Calculated properties

## tetragonal Ta<sub>3</sub>Mn<sub>2</sub>Ag (P4/mmm)
PBEsol results
wavenumber of the lowest-lying optical phonon at the Brillouin zone centre (negative if imaginary): 69.38 cm⁻¹